| Crystal | Symmetry | Case | Theory | Remark | Result |
|---|---|---|---|---|---|
| hydroxylated monoclinic ZrO2(-111), with 4.5 bridging OH per nm² | - | reaction O-H* + HfCp2Cl2 → O-Hf(C5H5)2Cl* + HCl (HfCp2Cl2 = dichlorobis(cyclopentadienyl)hafnium), 1.33 nm² cell | rev-vdW-DF2//r2SCAN+rVV10 | not checked against measurements | reaction energy (from the separated reactants to the separated products) -0.52 eV |
| indium gallium oxide (amorphous, 1 In per 1 Ga) | - | O atom (neighbours Ga at 1.90 Å (which has 4 O), Ga at 1.96 Å (4 O), In at 2.27 Å (5 O), In at 2.32 Å (5 O); 2.5 Å from the defect) at an O vacancy (charge +2; the missing O was bonded to 1 In and 2 Ga; nearest metals In at 2.1 Å, Ga at 2.2 Å, Ga at 2.3 Å, Ga at 2.7 Å and Ga at 3.2 Å), 1 eV broadening, energy scale calibrated to ZnO's measured peak | r2SCAN with a full core hole | such values missed their lab check; a learned potential made the glass; includes a lasting rearrangement of the glass | onset of the O K-edge absorption (where the cross-section reaches 0.25 Mb) 532.50 eV; centroid of the O K-edge absorption (over 528 to 548 eV) 538.44 eV; peak energy of the O K-edge absorption (1st of 2 peaks) 534.7 eV; peak energy of the O K-edge absorption (2nd of 2 peaks) 538.8 eV |
| free pair of neutral iridium and bismuth atoms | - | lowest electronic state found, classical scattering by the repulsive part of the potential, by centre-of-mass energy | scalar-relativistic r2SCAN | not checked against measurements | momentum-transfer cross section (at 100 eV) 6.11 Å²; momentum-transfer cross section (at 300 eV) 4.09 Å²; momentum-transfer cross section (at 1000 eV) 2.41 Å²; momentum-transfer cross section (at 3000 eV) 1.39 Å² |
| low-density non-crystalline InGaZnO4 (mass density 4.75 g/cm³) | - | In atom (bonded to 4 O; 1.98 Å from the defect) at an O vacancy (charge +2; the missing O was bonded to 1 In and 2 Ga; nearest metals In at 2.0 Å, Ga at 2.7 Å, Ga at 3.0 Å, Ga at 3.2 Å and Ga at 3.7 Å) | LAK on r2SCAN geometries | such values missed their lab check, which had only other elements; a learned potential made the glass; includes a lasting rearrangement of the glass | quadrupole coupling C_Q of ¹¹⁵In 277 MHz |
| α-Al2O3 | R-3c | interstitial Fe, charge +2, no free-carrier scattering, 1e20 defects/cm³, 300 K, relaxation-time approximation | r2SCAN + T-matrix and Boltzmann transport | this method missed its lab check on dopants that give free carriers; the defect's scattering is probably a little low | phonon frequency (below which 50% of the heat is carried) 4.0 THz; phonon mean free path (below which 50% of the heat is carried) 65 nm |
| Ge in place of one Si atom in the top plane of the Si/Ti-terminated C54-TiSi2(131) surface | - | axes a < b < c | r2SCAN+rVV10 on rescaled rev-vdW-DF2 geometries | the same calculation in rev-vdW-DF2 missed its lab check on pure metals | substitution energy (Ge taken from solid Ge, Si returned to solid Si) -0.16 eV; segregation energy (from the like site 4.6 Å deep, negative if this site is favored) -0.41 eV |
| Si(111) capped by a monolayer of H, one on each topmost Si | - | etch step (*Si)SiH2(OH) → *Si(OH) + SiH2(g) (SiH2 leaving), 1.15 nm² cell | ωB97M-V//r2SCAN+rVV10 with a CCSD(T) cluster correction | r2SCAN+rVV10 missed its lab check on desorption; a structure isn't fully relaxed | reaction energy (to the separated products) 2.87 eV |
| amorphous Ta2O5 film surface with an areal OH density of 4.7/nm² | - | reaction O-H* + Hf(NMe2)4 → O-Hf(NMe2)3* + HNMe2 (Hf(NMe2)4 = tetrakis(dimethylamido)hafnium) at a full inhibitor layer of trimethoxy(propyl)silane (bound by Si(nPr)(OMe)3 + H* → SiC5H13O2* + CH4O; 1.6 per nm²), less one molecule per cell,, 1.27 nm² cell, gas at 10 Pa | transition-state theory on rev-vdW-DF2//r2SCAN+rVV10 | not checked against measurements; one patch of a glass that a learned potential made; the slab has a lower form; with estimated vibrations | Arrhenius activation energy of desorption of the gaseous product (250 °C) 0.58 eV; log10 of the rate constant of desorption of the gaseous product in s⁻¹ (250 °C) 12.7 |
| Si3H8 adsorbed on the Si-terminated (112) surface of tetragonal WSi2 | - | - | detailed balance with unit sticking on optB88-vdW//rev-vdW-DF2 | the same calculation in rev-vdW-DF2 missed its lab check on binding energies | log10 of the desorption rate constant in s⁻¹ (200 °C) 10.2; log10 of the desorption rate constant in s⁻¹ (300 °C) 11.2; log10 of the desorption rate constant in s⁻¹ (400 °C) 11.8 |
| organosilicate glass (SiCOH) with two methyl groups to three Si (modelled as Si27C18O45H54) | - | reaction Si-CH3 + HF → Si-F + CH4 of one molecule with one Si-CH3 bond, at one 1.83 Å bond picked for a low transition state, with the attacked Si bonded to 3 O and 1 C, and the leaving C to 3 H and 1 Si at angles of 109°, 110° and 113° to the bond | rev-vdW-DF2 on r2SCAN+rVV10 geometries | barely checked against measurements; the glass is a bond-switching model; probably about 0.2 eV too low, to judge by coupled cluster on molecules | transition-state energy (relative to the free gas and the empty glass) 1.35 eV; activation barrier (from the molecule's lowest state beside the bond) 1.68 eV |
| α-aluminium trifluoride | R-3c, No. 167 | As(Al) center | r2SCAN | - | distance from the As atom to its nearest neighbour, F (charge -2) 1.85 Å; displacement of the As atom from the lattice site (charge -2) 0.95 Å; distance from the As atom to its nearest neighbour, F (charge -3) 1.89 Å; displacement of the As atom from the lattice site (charge -3) 1.27 Å |
| CO adsorbed on bare Ir(111) | - | coverage 0.98 per nm², intact | r2SCAN+rVV10 | - | shortest bond from adsorbate C to surface Ir 1.83 Å; largest change in C-O bond length on adsorption 0.021 Å |
| otherwise H-passivated C(111) diamond surface | - | reaction C2H4(g) → C2H4* (addition to dangling bonds; one C atom bonds to the bare site) at a bare C atom, a neighbouring C bears H, 0.88 nm² cell | rev-vdW-DF2//r2SCAN+rVV10 | not checked against measurements | adsorption energy before reaction (negative if bound) -0.17 eV; reaction energy (from the separated reactants to the product) -0.53 eV |
| β-Si3N4(0001) surface with 6.0 NH2 and 6.0 NH groups per nm² | - | surface N atom (bonded to 2 H and Si, and to Ti of the adsorbate; donating an H bond to N; 0.1 Å above the adsorbate-free surface's top heavy atom) beside intact adsorbed Ti(OiPr)4, coverage 0.67 per nm² | r2SCAN on r2SCAN+rVV10 geometries | - | Bader charge of N (ground state) -1.62 e; Bader charge of N (with the core hole, counting its charge) -1.45 e |
| a-In2O3 | - | O atom (bonded to 4 In; 3.30 Å from the defect) at interstitial H (charge -1; as H on metal; nearest metals In at 1.9 Å, In at 2.0 Å, In at 2.8 Å, In at 2.8 Å and In at 3.1 Å) | LAK on r2SCAN geometries | such values missed their lab check; a learned potential made the glass; usually not the lowest form at this charge; includes a lasting rearrangement of the glass | quadrupole coupling C_Q of ¹⁷O -1.46 MHz |
| second intermediate in the aqueous cleavage of the Si-H bond of Si(GeH3)3-H (a cluster model of SiGe) by OH⁻ | - | 3 further explicit waters, etchant at 1 mol/L, associative path; at this point: with the bond broken and a new group on the center | B3LYP-D4/C-PCM | - | Si-H distance (bond to the leaving group) 3.439 Å; Si-O distance (new bond) 1.658 Å; angle between the new bond and the bond to the leaving group 37 degrees |
| gas-phase EI fragmentation S2F10 + e⁻ → [SF5]⁺ + SF5 + 2e⁻ | - | parent molecule: disulfur decafluoride | PBE0-D3(BJ)//ωB97X-D3(BJ) | not checked against measurements | thermochemical threshold energy at 0 K 11.12 eV |
| (0001) surface of GaN, hydrogen-terminated away from the reaction site | - | reaction CH3* + H* → CH4(g) (recombinative desorption) at two neighbouring top atoms (Al-CH3 and Ga-H), H on three top atoms in four, 1.05 nm² cell | r2SCAN+rVV10 | this method missed its lab check on barriers | activation barrier 2.23 eV |
| Mo in place of one Si atom 1.9 Å below the Si-terminated PtSi(011) surface | - | axes b < a < c | rev-vdW-DF2 | - | height of Mo above the clean surface's top atoms -1.98 Å; displacement of Mo from the lattice site 0.75 Å; distance from Mo to the nearest Si 2.40 Å; distance from Mo to the nearest Pt 2.59 Å; Bader charge of Mo 0.68 e; largest displacement of a host atom 1.18 Å |
| oxidation of the Ge–Si bond in Ge(OSiH3)3-SiH3 (a cluster model of SiGe beneath its native oxide) by HO2⁻ in aqueous solution | - | 3 further explicit waters, etchant at 1 mol/L, multistep oxidation | ωB97M-V/SMD//B3LYP-D4 | this method missed its lab check; the change with temperature is unreliable; another path, with a much lower barrier, may be taken instead; ωB97M-V's barriers for Ge and SiGe are far above those from measured etch rates | Gibbs energy barrier at 80 °C (largest rise from the reactants or any minimum reached first) 51.5 kJ/mol; log10 of the Eyring rate per bond in s⁻¹ (80 °C, 1 mol/L of etchant) 5.2 |
| dissociation of adsorbed SiCl2OH into adsorbed SiClOH and adsorbed Cl on the Ru/Si-terminated (110) surface of CsCl-type RuSi | - | - | harmonic transition-state theory on rev-vdW-DF2 | this method missed its lab check on barriers | log10 of the forward rate constant in s⁻¹ (200 °C) 6.5; log10 of the forward rate constant in s⁻¹ (300 °C) 7.7; log10 of the forward rate constant in s⁻¹ (400 °C) 8.5; log10 of the backward rate constant in s⁻¹ (300 °C, per site at unit coverages) 10.5 |
| bare RuAl(110) | - | O atom (bonded to H and C, and to Al of the surface; donating an H bond to O) of intact adsorbed acetylacetone (enol), coverage 1.00 per nm² | r2SCAN ΔSCF on r2SCAN+rVV10 geometries | its lab check passed, but had no case like this | core-level O 1s binding energy (from the Fermi level, calibrated to one measured line) 532.56 eV |
| gas-phase reaction CH3CH2SH + cyclo[OSiH2OSiH2OSiH2] → CH3CH2SSiH2OSiH2OSiH2OH | - | second reactant: a molecular model of a siloxane ring of three Si; surface modeled: silica | transition-state theory with Eckart tunneling on r2SCAN-D4//ωB97X-D3(BJ) | not checked against measurements | log10 of the rate constant in cm³ molecule⁻¹ s⁻¹ (100 °C, high-pressure limit) -31.9; log10 of the rate constant in cm³ molecule⁻¹ s⁻¹ (200 °C, high-pressure limit) -28.3; log10 of the rate constant in cm³ molecule⁻¹ s⁻¹ (300 °C, high-pressure limit) -25.9; log10 of the rate constant in cm³ molecule⁻¹ s⁻¹ (400 °C, high-pressure limit) -24.2 |
| gas-phase dissociative electron attachment e⁻ + GeMe2(vinyl) → GeMe(vinyl)⁻ + CH3 | - | - | PBE0-D3(BJ)//ωB97X-D3(BJ) | not checked against measurements | thermochemical threshold energy at 0 K 1.24 eV |
| Cl substituting for Al at the coincidence interface of Al3Sc(111) with N-terminated TiN(111) | - | one solute atom per 0.87 nm², matched at 1:4 surface cells, rotated by 0°, TiN strained by -3.4% and -3.4% | RPBE | the same calculation in r2SCAN missed its lab check; an idealized interface, with no sites tried inside the TiN; the fracture surfaces are metastable; the conductor would break within itself first | Rice-Wang change in the work of separation per solute atom (negative if embrittling) (solute on the Al3Sc fracture surface) -2.37 eV |
| O-site N in amorphous In-Zn mixed oxide ([In]:[Zn] = 1:1) | - | mean over sites | HSE06 | a learned potential made the glass; not checked against measurements, and a related check on crystals missed | transition level above valence band (+1/-1) 1.49 eV |
| wurtzite aluminium nitride | - | B(Al)–H(i), charge +1, Cs symmetry | PBEsol at r2SCAN's lattice | - | bond length H-N (at the defect) 1.026 Å; distance H···N (to the nearest acceptor that the defect's H faces) 2.319 Å; mean distance from B to 3 N neighbours (for the defect's B) 1.524 Å |
| thermal ABC-type ALD of CoAl (A = CoH(PF3)4, B = AlCl3, C = H2) on Al/Co-terminated CoAl(110) | - | doses: 10 Pa for 2 s then 100 Pa for 10 s then 100 Pa for 10 s, with 5 s purges | a mean-field microkinetic model on RPBE//rev-vdW-DF2 (worse than guessing on published processes) | this model missed its lab check; growth from the precursor alone may be false; no growth of CoAl; that may be false, as this functional puts deposition too far uphill; not yet steady | net Al growth per cycle (400 °C) -0.023 atoms/nm²; net Co growth per cycle (400 °C) 0.00 atoms/nm² |
| single Ba atom inserted into an amorphous SiCN:H network with 39 at.% H | - | charge +1, Fermi level at mid-gap, mean over cells' lowest sites | r2SCAN+rVV10 on r2SCAN geometries | not checked against measurements; the glass is a bond-switching model; charge or spin leaves the guest in some cells; the glass settled further in some cells | solution energy (against bulk Ba) -0.47 eV; solution energy (against a free Ba atom) -2.67 eV |
| gas-phase reaction Al(CH2CHCH2)I2 → Al(CH2CHCH)I + HI | - | - | transition-state theory on CCSD(T)//PBE0-D3(BJ) with Lindemann falloff | the same calculation in ωB97M-V missed its lab check on main-group rates; the saddle lies below the separated products | log10 of the rate constant in s⁻¹ (300 °C, in 100 Pa of N2) -6.8 |
| amorphous In-Ga-Zn oxide (In:Ga:Zn = 2:1:1) | - | O atom (bonded to 1 In, 1 Ga and 1 Zn; 3.01 Å from the defect) at an O vacancy holding one H (charge -1; as H on metal; the missing O was bonded to 1 In, 1 Ga and 1 Zn; nearest metals Zn at 1.9 Å, In at 2.2 Å, Ga at 2.4 Å, Ga at 3.0 Å and Ga at 3.4 Å) | LAK on r2SCAN geometries | such values missed their lab check; a learned potential made the glass; metals trap two of the electrons, and in HSE06 such forms are almost never as stable as charge +1; includes a lasting rearrangement of the glass | quadrupole coupling C_Q of ¹⁷O 3.72 MHz |
| surface reaction MoO2Br2(ads) + BH2(ads) → MoO2Br(ads) + BH2Br(ads) on Mo(111) | - | - | r2SCAN+rVV10//rev-vdW-DF2 | the same calculation in rev-vdW-DF2 missed its lab check; only an estimate, as no saddle converged; a reactant or product has no intact minimum | activation barrier from the separately adsorbed reactants 1.75 eV |